First-principles data

[LDA] (Na, Sc)-codoped w-ZnO with Na on 4.17% and Sc on 4.17% of cation sites, stress-free, one quasi-random Zn44Na2Sc2O48 cell (remark: not checked against measurements): static dielectric constant perpendicular to c at fixed strain = 9.01, static k value along c at fixed strain = 10.09